Computed values

Compound & Case & Method & Remark & Result \\
\hline
H on O's site in a stack of orthorhombic Hf0.5Zr0.5O2 between TiN(111) electrodes with 5.6 more O per nm² & 8.0 Å from the electrode's outer plane at interface 1, in the orthorhombic Hf0.5Zr0.5O2, at a site bonded to 2 Hf + 1 Zr, 6.3×10¹³ per cm² & LAK & one site in one model; the defect moves or rebonds away from this site; includes another atom's leaving its site & number of Bader electrons that the electrode gains from the defect -0.37; Bader charge of the H atom -0.57 e \\
La on the Hf site of an amorphous HfO$_2$ film stacked between Pt(111) electrodes & in amorphous HfO$_2$, 8.9 Å from the outermost electrode layer at interface 2, site with 7 O nearest neighbours, areal density 9.9×10¹³ cm⁻² & DFT-r2SCAN & one site in one model & number of Bader electrons that the electrode gains from the defect -0.41; Bader charge of the La atom 2.22 e; length of the La atom's shortest bond, to O 2.35 Å \\
C on O's site in a stack of monoclinic HfO2(010) between W(110) electrodes & 1.4 Å from the electrode's outer plane at interface 1, at a site bonded to 1 Hf + 2 W, 9.4×10¹³ per cm² & DFT-r2SCAN & one site in one model; the defect moves or rebonds away from this site & number of Bader electrons that the electrode gains from the defect -0.49; length of the C atom's shortest bond, to W 2.09 Å; Bader charge of the C atom -1.78 e \\
substitutional Y at the Si site in an amorphous SiO$_2$ stack between Ru(0001) electrodes with 1.1 extra O/nm² & 2.6 Å from the electrode's outer plane at interface 1, at a site bonded to 4 O, 10.5×10¹³ per cm² & LAK & one site in one model & number of Bader electrons that the electrode gains from the defect -0.29; Bader charge of the Y atom 2.20 e \\
H_i in a stack of amorphous Al$_2$O$_3$ between Mo(110) electrodes at 6.2 excess O per square nanometre & site 5.0 Å from the electrode's outer plane (interface 1, in a-Al$_2$O$_3$), 8.9×10¹³ /cm² & DFT-r2SCAN & one site in one model & number of Bader electrons that the electrode gains from the defect 0.30; Bader charge of the H atom 0.61 e; length of the H atom's shortest bond, to O 0.970 Å \\
Si_Hf substitution in the TiN(001)/amorphous HfO$_2$/TiN(001) sandwich containing 5.2 extra O per nm² & 3.1 Å from the electrode's outer plane at interface 1, in the amorphous HfO2, at a site bonded to 1 N + 7 O, 8.6×10¹³ per cm² & DFT-HSE06 & one site in one model; the defect moves or rebonds away from this site & number of Bader electrons that the electrode gains from the defect -0.05; Bader charge of the Si atom 3.30 e \\
H on O's site in a stack of amorphous HfO$_2$ between Ti$_3$AlC(001) electrodes & interface #1, 1.8 Å from the electrode's outermost atomic layer, first shell of 1 Al and 2 Hf, 7.2×10¹³/cm² & LAK & one site in one model & number of Bader electrons that the electrode gains from the defect 0.42; Bader charge of the H atom -0.81 e \\
La_Al substitution in the TaN(001)/amorphous Al$_2$O$_3$/TaN(001) sandwich containing 4.8 extra O per nm² & 2.6 Å from the electrode's outer plane at interface 1, at a site bonded to 4 O, 8.0×10¹³ per cm² & DFT-PBEsol & one site in one model & number of Bader electrons that the electrode gains from the defect 0.06; Bader charge of the La atom 2.04 e \\
F on O's site in a stack of monoclinic ZrO2(010) between TiN(001) electrodes with 5.5 more O per nm² & 2.0 Å from the electrode's outer plane at interface 1, at a site bonded to 1 Ti + 2 Zr, 9.2×10¹³ per cm² & DFT-PBEsol & one site in one model & number of Bader electrons that the electrode gains from the defect 0.31; Bader charge of the F atom -0.77 e \\
La on Hf's site in a stack of amorphous HfO2 and amorphous SiO2 between TiN(001) electrodes with 1.7 more O per nm² & 11.2 Å from the electrode's outer plane at interface 2 (with the amorphous SiO2) and 0.3 Å from the boundary between the oxides, in the amorphous HfO2, at a site bonded to 6 O, 8.6×10¹³ per cm² & LAK & one site in one model & number of Bader electrons that the electrode gains from the defect -0.52; Bader charge of the La atom 2.25 e \\